Compound	Case	Theory	Remark	Charge state at the electrode's Fermi level [e]	Number of Bader electrons that the electrode gains from the defect	Bader charge of the La atom [e]	Length of the La atom's shortest bond, to O [Å]
La_Hf in the TiN(001)/m-HfO2(010)/TiN(001) stack with 7.5 excess O per nm²	7-fold O-coordinated site in m-HfO2, 5.7 Å from the electrode's outermost plane at interface 1, 9.4×10¹³ cm⁻²	r2SCAN	one site in one model	-1	-0.32	2.13	2.220